Computed values

Compound	Space group	Case	Theory	Remark	Result
transition state of the gas-phase oxidative addition MoCp(CO)(NO) + H2 → MoH2Cp(CO)(NO)	-	quintet path, step 2 of 2	ωB97X-D3(BJ)	-	bond length d_H–H of the cleaving bond 1.32 Å; Mayer index for the H–H bond that undergoes scission 0.18; Mo–H separation for the bond created by the reaction 1.69 Å
the reaction HCOOH* → HCOO* + H* on Co(0001)	-	-	r2SCAN+rVV10//rev-vdW-DF2	the same calculation in rev-vdW-DF2 missed its lab check	transition-state energy relative to the adsorbed reactant 0.41 eV; E_a,app (from the gas-phase reactant) -0.38 eV
non-crystalline In–Ga–Zn oxide with [In]:[Ga]:[Zn] = 2:1:1	-	O atom (bonded to 2 In and 1 Zn; 2.95 Å from the defect) at an O vacancy holding one H (charge +1; as H on metal; the missing O was bonded to 3 In and 1 Zn; nearest metals In at 1.9 Å, In at 2.2 Å, In at 2.3 Å, Ga at 3.5 Å and Zn at 3.5 Å)	HSE06 on r2SCAN geometries	such values missed their lab check; a learned potential made the glass; includes a lasting rearrangement of the glass	electric quadrupole coupling constant C_Q of the O-17 nucleus 3.10 MHz
*CH₃C → *CH₂C + *H over Mo(110)	-	-	harmonic transition-state theory on optB88-vdW//rev-vdW-DF2	the same calculation in rev-vdW-DF2 missed its lab check on barriers	decadic logarithm of the forward rate coefficient in s⁻¹ at 200 °C 7.3; decadic logarithm of the forward rate coefficient in s⁻¹ at 300 °C 8.2; decadic logarithm of the forward rate coefficient in s⁻¹ at 400 °C 8.9; log10 of the reverse rate constant in s⁻¹ at 300 °C, per site at unit coverages 7.2
ZrO₂ (Pca2₁) doped with Ti at 6.25% of the cation sublattice	-	stress-free, one quasi-random Zr30Ti2O64 cell	DFT-r2SCAN	not checked against measurements	lattice constant a 5.288 Å; lattice constant b 5.053 Å; lattice parameter c 5.084 Å
reaction TiCl4* + Si* → TiCl3* + SiCl* on Si-terminated C54-TiSi2(111)	-	-	harmonic transition-state theory on r2SCAN+rVV10//rev-vdW-DF2	the same calculation in rev-vdW-DF2 missed its lab check on barriers; the surface itself rearranges	log10(k_f/s⁻¹) at 200 °C, per site at unit coverages 6.7; log10(k_f/s⁻¹) at 300 °C, per site at unit coverages 7.7; log10(k_f/s⁻¹) at 400 °C, per site at unit coverages 8.4
unmodified ruthenium (0001)	-	ordered monolayer of the amine C4H11N (R-NH2 → RNH2*, R = butyl), 3.97 molecules per nm², 1 per cell	BEEF-vdW on rev-vdW-DF2 geometries	this kind of calculation missed its lab check; such changes were mostly too negative	work function shift relative to the uncoated surface -2.61 eV
Cu	#225	adsorbed Cl* on the (111) facet, unreconstructed, with the B step (close-packed, with a triangular microfacet), on the vicinal (332) surface with terraces 11.7 Å wide, one Cl per 7.6 Å of step, with Cl in the terrace's middle, in an fcc hollow, bonded to 3 Cu of the terrace	DFT-PBEsol	-	height relative to the unrelaxed terrace 1.78 Å; shortest chlorine-copper distance 2.33 Å
monoclinic P21/c ZrO₂ doped with 6.25% Ce on the cation sites	-	clamped to the polar phase's (001) plane at 0% biaxial strain, in its own lowest orientation, one quasi-random Zr30Ce2O64 cell	DFT-PBEsol	not checked against measurements	relative energy with respect to the ferroelectric Pca2_1 film -33.8 meV per formula unit
non-crystalline In–Ga–Zn oxide with [In]:[Ga]:[Zn] = 5:1:6	-	H atom (of a hydroxyl; nearest O at 0.992 and 1.71 Å; its O has Zn at 2.07 Å (which has 4 O), Zn at 2.11 Å (4 O), In at 2.23 Å (5 O)) at interstitial H (charge -1; as a hydroxyl; nearest metals Zn at 2.1 Å, In at 2.4 Å, Zn at 2.5 Å, Zn at 2.6 Å and Zn at 2.9 Å)	HSE06 on r2SCAN geometries	such values missed their lab check, which had only other elements; a learned potential made the glass; the structure isn't a minimum in HSE06; it may ionize in a larger cell; metals trap two of the electrons, and in HSE06 such forms are almost never as stable as charge +1; includes a lasting rearrangement of the glass	C_Q(²H) 0.211 MHz; asymmetry parameter of the nuclear quadrupole interaction 0.07
a-InGaZnO₄ at a low density of 5.24 g/cm³	-	Zn atom (bonded to 5 O at 1.97 to 2.27 Å), defect-free, quenched sample 2	HSE06 on r2SCAN geometries	such values missed their lab check; a learned potential made the glass	⁶⁷Zn quadrupole coupling constant (C_Q) 34.7 MHz
an O vacancy holding two H in amorphous In-Ga-Zn oxide (In:Ga:Zn = 2:1:2)	-	mean over sites	DFT-HSE06	a learned potential made the glass; not checked against measurements	reaction energy per H atom for vacancy filling by H₂ gas (negative if favourable), vacancy charge 0 empty and 0 filled, E_F at the conduction band minimum 0.17 eV; reaction energy per H atom for vacancy filling by H₂ gas (negative if favourable), vacancy charge +2 empty and 0 filled, E_F at the conduction band minimum 0.21 eV
an O vacancy with added H near the interface of amorphous SiO2 on amorphous InGaZnO4 (model 2)	-	0.4 Å into the amorphous SiO2 from interface 1	DFT-r2SCAN	one site in one model; one charge is only metastable; includes a wider rearrangement of the stack; the same calculation in HSE06 missed its lab check	Fermi level above the amorphous InGaZnO₄ VBM at which charge states +1 and 0 have equal formation energy 3.51 eV; Fermi level above the amorphous InGaZnO₄ VBM at which charge states +1 and -1 have equal formation energy 2.58 eV
rock salt Al0.67Sc0.33N with Si on 18.8% of the cation sites and compensating vacancies on 6.25% of the cation sites	-	stress-free, one quasi-random Al20Sc16Si9N48 cell	r2SCAN+rVV10	this method missed its lab check	E − E_wz 163.4 meV per formula unit
gaseous WO2Br2⁺	-	doublet, cation of: dibromodioxotungsten	ωB97X-D3(BJ)	-	angle O-W-O 101 °
gaseous tetrakis(trifluorophosphine)nickel (Ni(PF3)4)	-	F atom (bonded to P; one of 12 alike), isolated molecule	r2SCAN+rVV10	-	F–P bond length 1.56 Å
MoC	#187	Co dissolved, rich limits set by the pure elements or spontaneous vacancies, ignoring other compounds	optB86b-vdW on r2SCAN geometries	the same calculation in r2SCAN missed its lab check	activation energy for Mo-vacancy-mediated diffusion at equilibrium under Mo-rich conditions, referenced to the most stable site 8.74 eV; Q (V_C mechanism, equilibrium, Mo-rich, from the most stable site) 5.34 eV; Q (V_Mo mechanism, equilibrium, C-rich, from the most stable site) 8.29 eV; activation energy for C-vacancy-mediated diffusion at equilibrium under C-rich conditions, referenced to the most stable site 6.69 eV
asymmetric 43.2° grain boundary (5 -8 4)/(-10 -2 1) (Σ35) in CsCl-type RhAl	-	-	PBEsol + Landauer transport	the same calculation in r2SCAN missed its lab check on pure metals' clean boundaries	specific resistance (resistance × area) 3.19 fΩ m²; average probability that an electron coming from the (5 -8 4) grain is reflected 57.5 %; average probability that an electron coming from the (-10 -2 1) grain is reflected 60.8 %; Landauer conductance per unit area 0.1851 ×10¹⁵ S/m²
a single Ni adatom on bare tetragonal W2N(001), of the β-Mo2N type	-	-	RPBE	the same calculation in r2SCAN+rVV10 missed its lab check on metal adatoms; the adatom is metastable, as it's lower once it enters or rearranges the surface; the surface is metastable, as it has a lower form	E_ads (vs. isolated atom, negative = bound) -3.911 eV
alpha-Ga2O3	R-3c	Ti on Ga's site, charge +1, no free-carrier scattering, averaged over directions	r2SCAN + T-matrix and Boltzmann transport	this method missed its lab check on dopants that give free carriers; the defect's scattering is probably a little low	defect concentration giving Δκ_L/κ_L,0 = −10% at 300 K 3.6e+20 cm⁻³
Br atom elimination from RuClBr upon gas-phase electron capture to leave the RuCl⁻ anion	-	-	B2GP-PLYP-D3(BJ)//ωB97X-D3(BJ)	not checked against measurements	0 K thermochemical limit for the reaction 1.99 eV
elementary step *CHNH₂ → *CHNH + *H on tetragonal-phase MoSi₂(110) with mixed Mo/Si termination	-	-	optB88-vdW//rev-vdW-DF2	not checked against measurements	reaction energy at infinite separation of the adsorbed species -0.65 eV
gas-phase dissociative electron attachment e⁻ + Mo(MeCp)(CO)2(NO) → Mo(CO)2(NO) + MeCp⁻	-	-	r2SCAN-D4//ωB97X-D3(BJ)	not checked against measurements; the double hybrid and the other functionals disagree	0 K thermochemical limit for the reaction 3.26 eV
SiO₂	#152	α-quartz structure, in uniaxial strain normal to (0001), lateral lattice held	DFT-r2SCAN	past the peak, where the crystal may have given way	strain energy at 43.5% tensile strain 1110.2 meV atom⁻¹
decomposition of adsorbed CH₃N(C)CH₂CN(CH)CH₃ to adsorbed CH₃N(C)CH₂C and adsorbed CH₃NCH on the Ni(111) surface	-	-	rev-vdW-DF2	not checked against measurements	reaction energy at infinite separation of the adsorbed species -0.71 eV
otherwise uncovered (001) face of silicon in its 2×1 reconstruction	-	band of the Ge-H stretch of GeH bonded to three Si (one mode per cell) at the reacting site before the step Cl* + H* → HCl(g) (at the two atoms of one dimer (Si-Cl and Ge-H)), 2.4 nm² cell	DFT-PBEsol	-	average length of the stretching bonds 1.546 Å
normal Si-O bond near the interface of a-La₂O₃ on a-SiO₂	-	2.7 Å into the amorphous SiO2 from interface 1, total charge 0, reaction: Si-O + H2 → Si-H + H-O	HISS	one path at one site in one model; may include a change elsewhere in the stack; not checked against measurements	energy of the initial state with respect to the neutral site plus free H₂ 0.51 eV; TS energy referenced to the separated reactants, neutral site and gas-phase H₂ 2.50 eV; final-state energy relative to the isolated neutral site and gas-phase H₂ 0.51 eV
amorphous In-Ga-Zn oxide (In:Ga:Zn = 4:2:3)	-	O atom (bonded to 3 In and 1 Zn at 2.00 to 2.26 Å), defect-free, quenched sample 4	LAK on r2SCAN geometries	such values missed their lab check; a learned potential made the glass	electric quadrupole coupling constant C_Q of the O-17 nucleus -3.18 MHz
Sc-doped polar orthorhombic ZrO₂ (Pca2₁) with Sc on 12.5% of cation sites and charge-compensating vacancies on 3.12% of O sites	-	stress-free, one quasi-random Zr28Sc4O62 cell, uniform polarization reversal with oxygen crossing the cation planes, through Pbcm	r2SCAN+rVV10	this method missed its lab check; the polar phase is strongly distorted; real films switch at far lower fields	intrinsic coercive field from the maximum slope of the switching path, forward 17.5 MV/cm; backward intrinsic coercive field (maximum-slope estimate from the switching path) 17.3 MV/cm
gaseous LaEtCl2⁺	-	doublet, cation of: dichloro(ethyl)lanthanum	ωB97X-D3(BJ)	-	zero-point vibrational energy 1.740 eV
aqueous reaction of water with the SiO₂ model cluster Si(OH)₃-OSi(OH)₃ that breaks the Si–O bond	-	no further explicit waters, etchant at 1 mol/L, associative path	LC-ωPBE-D3(BJ)/SMD//B3LYP-D4	this method missed its lab check	relative Gibbs energy of the pre-reactive complex (25 °C, separated reactants as zero) 5.1 kJ/mol; relative Gibbs energy of TS1 (Si-O formation, 25 °C, separated reactants taken as zero) 97.8 kJ/mol; ΔG_IM relative to the sum of the isolated reactants (adduct intermediate, T = 25 °C) 93.3 kJ/mol; Gibbs free energy ΔG at 25 °C of the second transition state, in which the Si–O bond breaks and H is transferred, referenced to infinitely separated reactants 138.6 kJ/mol; relative Gibbs energy of the post-reaction complex (25 °C, separated reactants as zero) 28.1 kJ/mol
cyclo-[C(CHCH₂)CCCHCH] on Si-terminated NiSi₂(111)	-	-	optB88-vdW//rev-vdW-DF2	the same calculation in rev-vdW-DF2 missed its lab check	reaction energy of formation from gaseous CH₄ and gaseous H₂ 8.13 eV